## P42/nmc tetragonal Hf<sub>0.5</sub>Zr<sub>0.5</sub>O<sub>2</sub>, La on 6.25% of cation sites, compensating O vacancies on 1.56% of O sites, in-plane cell vectors of the polar phase's (111) plane scaled by -2% biaxial strain, own orientation of lowest energy, one special quasi-random Hf<sub>15</sub>Zr<sub>15</sub>La<sub>2</sub>O<sub>63</sub> cell
GGA-PBEsol results
remark: the same calculation in r2SCAN+rVV10 missed its lab check; the tetragonal cell is distorted, and is tetragonal only on average
energy above the polar Pca2_1 film: -14.7 meV per formula unit

## a-InGaZnO<sub>4</sub> obtained at a quenching rate of 270 K ps⁻¹, O atom (of a hydroxyl; neighbours Ga at 2.02 Å (which has 5 O), Zn at 2.07 Å (5 O), In at 2.23 Å (5 O); H at 0.974 Å; 0.97 Å from the defect) at interstitial H (charge +1; as a hydroxyl; nearest metals Zn at 2.6 Å, Ga at 2.7 Å, In at 2.7 Å, Zn at 2.7 Å and Zn at 2.8 Å), 1 eV broadening, energies calibrated against the measured ZnO peak
r2SCAN with half a core hole results
remark: such values missed their lab check; a learned potential made the glass
oxygen K-edge photoabsorption onset (defined by σ reaching 0.25 Mb): 533.91 eV
centre of gravity of the oxygen K-edge X-ray absorption spectrum over 528–548 eV: 540.41 eV
energy of the 1st of 2 peaks in the oxygen K-edge X-ray absorption spectrum: 540.2 eV
energy of the 2nd of 2 peaks in the O K-edge XANES: 546.6 eV